{"compound": "cubic diamond (carbon)", "system": "substitutional Hf atom (Hf_C), charge +1, spin 1/2, about Cs symmetry, nucleus: C with 4 C at 1.51 to 1.60 Å and 1 Hf at 2.27 Å, 1.53 Å from the atom with the most spin, mean of 2 alike", "method": "HSE06", "isotropic ¹³C hyperfine coupling constant [MHz]": -8.13, "axial component b of the carbon-13 hyperfine tensor (A∥ = a + 2b) [MHz]": 1.77, "Voronoi spin population of the atom [electrons]": 0.001, "spin-up minus spin-down s occupation in the atom's PAW sphere [electrons]": -0.001, "integrated p spin density inside the atomic PAW sphere [electrons]": -0.002}